Calculated properties

Compound & Symmetry & System & Theory & Result \\
\hline
AgCuSb2 & Amm2 & - & DFT-LDA & mean density of states in a window of roughly ±0.2 eV centred on E_F 0.389 states/eV per atom; average band velocity magnitude at E_F 7.185 10⁵ m/s \\
Rh5Cd & P4/mmm & -1.2% uniaxial strain along [110] & r2SCAN+rVV10 & mean density of states in a window of roughly ±0.2 eV centred on E_F 1.229 states/eV per atom; strain energy 1.657 meV atom⁻¹; uniaxial normal stress (compression negative) -3.064 GPa \\
WPtNi & I4mm & - & hybrid DFT (HSE06) & mean density of states in a window of roughly ±0.2 eV centred on E_F 0.577 states/eV per atom; average band velocity magnitude at E_F 5.758 10⁵ m/s \\
tetragonal SrCuO2 & - & +2.25% uniaxial strain along [100], other dimensions held & HSEsol & mean density of states in a window of roughly ±0.2 eV centred on E_F 0.140 states/eV per atom; strain energy 5.184 meV atom⁻¹; uniaxial normal stress (compression negative) 5.591 GPa \\